With GAM, we obtain for Zn₂AgCu₃Y [Fmm2, No. 42] a density of electronic states g(E) within roughly 0.4 eV on either side of the Fermi level of 0.455 states/eV per atom and a ΔH_mix relative to YCu₄Zn₂ (I4/mmm) and YAg₄Zn₂ (I4/mmm) of 21.73 meV/atom.
Calculations on GaNb [P2₁/m, No. 11] with PBEsol yield a density of electronic states g(E) within roughly 0.4 eV on either side of the Fermi level of 0.315 states/eV per atom.
With SOGGA11, we obtain for NiPd2Sn [P4/mmm] a density of electronic states g(E) within roughly 0.4 eV on either side of the Fermi level of 0.755 states/eV per atom and a ΔH_mix relative to Pd₃Sn (Pm-3m) and Ni₃Sn (Pm-3m) of 7.402 meV/atom.
Calculations on Zr3Ge3Ta2C2 [Fmmm] with AM05 yield a density of electronic states g(E) within roughly 0.4 eV on either side of the Fermi level of 0.731 states/eV per atom.
With HSE12, we obtain for V₂NbTa₂ [Amm2, No. 38] (remark: doubtful: it relaxed to a cell whose proportions differ from the given one's by over 8%) a density of electronic states g(E) within roughly 0.4 eV on either side of the Fermi level of 0.961 states/eV per atom and a ΔH_mix relative to Ta₃V₂ (I4/mmm) and Nb₃V₂ (I4/mmm) of 1.362 meV/atom.
Calculations on Ag₈TiHfMg₂ [Immm, No. 71] with r2SCAN+SOC yield a density of electronic states g(E) within roughly 0.4 eV on either side of the Fermi level of 0.404 states/eV per atom.
With r2SCAN+rVV10, we obtain for Au₅AgCd₂ [I4/mmm, No. 139] a density of electronic states g(E) within roughly 0.4 eV on either side of the Fermi level of 0.278 states/eV per atom.
With WC, we obtain for Rh₉WCr₂ [P-3m1, No. 164] a density of electronic states g(E) within roughly 0.4 eV on either side of the Fermi level of 0.946 states/eV per atom, a spin polarisation of the electronic states near the Fermi level of 31.60 % and a largest local magnetic moment (spin contribution) of 2.193 μ_B.
Calculations on Rh₆WMo [P-6m2, No. 187] with HSE06 yield a density of electronic states g(E) within roughly 0.4 eV on either side of the Fermi level of 0.576 states/eV per atom, a VRH shear modulus G of 144.8 GPa, a Young's modulus (Voigt–Reuss–Hill average) of 377.7 GPa, a highest Gamma-point phonon wavenumber of the calculated cell of 249.0 cm⁻¹, a ΔH_mix relative to WRh₃ (P63/mmc) and MoRh₃ (P63/mmc) of -0.477 meV/atom and a νH of 0.304.
With r2SCAN, we obtain for AlIn₂N₂Sb [P3m1, No. 156] (remark: doubtful) a density of electronic states g(E) within roughly 0.4 eV on either side of the Fermi level of 0.149 states/eV per atom.
With r2SCAN, we obtain for AlNiPtCo₂Si [I2₁2₁2₁, No. 24] ((100) in-plane biaxial strain of -1%) a density of electronic states g(E) within roughly 0.4 eV on either side of the Fermi level of 0.822 states/eV per atom, a strain energy per atom of 2.329 meV/atom and an average in-plane stress (σxx + σyy)/2 (tensile > 0) of -2.830 GPa.
Calculations on CdTi₂ [C2/m, No. 12] with r2SCAN (remark: doubtful: the average over energy may be far from the value at the Fermi level itself, and can even change the other way) yield a density of electronic states g(E) within roughly 0.4 eV on either side of the Fermi level of 0.672 states/eV per atom.
With HSE06, we obtain for SnIr₂Sc₃ [P4/mmm, No. 123] a density of electronic states g(E) within roughly 0.4 eV on either side of the Fermi level of 0.258 states/eV per atom.
Calculations on MoCrW [Fmm2, No. 42] with HSE06 yield a density of electronic states g(E) within roughly 0.4 eV on either side of the Fermi level of 0.441 states/eV per atom, a highest Gamma-point phonon wavenumber of the calculated cell of 355.6 cm⁻¹ and a ΔH_mix relative to WCr₂ (I4/mmm) and WMo₂ (I4/mmm) of 30.64 meV/atom.
Calculations on Y2Rh3Ge [R-3m] with HSE12 yield a density of electronic states g(E) within roughly 0.4 eV on either side of the Fermi level of 0.374 states/eV per atom.
With rSCAN, we obtain for Ta4Mo3 [P6/mmm] a density of electronic states g(E) within roughly 0.4 eV on either side of the Fermi level of 0.780 states/eV per atom.
Calculations on Co₄Ca₂B₄ON [Cmmm, No. 65] (+2.4% [100] uniaxial strain) with r2SCAN+rVV10 yield a density of electronic states g(E) within roughly 0.4 eV on either side of the Fermi level of 0.510 states/eV per atom, a strain energy per atom of 5.653 meV/atom and a σ (uniaxial, tension positive) of 7.125 GPa.
With LDA, we obtain for Ag₄Pt₅ [I4/mmm, No. 139] a density of electronic states g(E) within roughly 0.4 eV on either side of the Fermi level of 0.795 states/eV per atom.
With r2SCAN, we obtain for SnGeAs₂ [I-42d, No. 122] (remark: doubtful: it relaxed to a cell whose proportions differ from the given one's by over 8%) a density of electronic states g(E) within roughly 0.4 eV on either side of the Fermi level of 0.327 states/eV per atom, a second-order elastic constant C11 of 90.37 GPa, a second-order elastic constant C12 of 51.00 GPa, a second-order elastic constant C13 of 34.62 GPa, a second-order elastic constant C33 of 29.79 GPa and a second-order elastic constant C44 of 17.91 GPa.
With LDA, we obtain for PbMgGeO₄ [Pmc2₁, No. 26] a density of electronic states g(E) within roughly 0.4 eV on either side of the Fermi level of 0.156 states/eV per atom.
With SG4, we obtain for Ti₂CuSbP₂ [Pmm2, No. 25] a density of electronic states g(E) within roughly 0.4 eV on either side of the Fermi level of 0.699 states/eV per atom and a ΔH_mix relative to CuTi₂Sb₃ (P-4m2) and CuTi₂P₃ (P-4m2) of 82.29 meV/atom.
Calculations on Ni3AgAu2In6 [R-3] (+4.5% biaxial strain in the (0001) plane) with optB86b-vdW yield a density of electronic states g(E) within roughly 0.4 eV on either side of the Fermi level of 0.492 states/eV per atom.
With PBEsol, we obtain for VNbTaN₃ [P3, No. 143] a density of electronic states g(E) within roughly 0.4 eV on either side of the Fermi level of 0.271 states/eV per atom, a VRH shear modulus G of 175.7 GPa, a Young's modulus (Voigt–Reuss–Hill average) of 441.5 GPa, a second-order elastic constant C11 of 517.1 GPa, a second-order elastic constant C12 of 222.2 GPa and a second-order elastic constant C13 of 145.6 GPa.
Calculations on GaFe₃Sb₂ [P6/mmm, No. 191] with LDA yield a density of electronic states g(E) within roughly 0.4 eV on either side of the Fermi level of 1.034 states/eV per atom and a largest local magnetic moment (spin contribution) of 1.652 μ_B.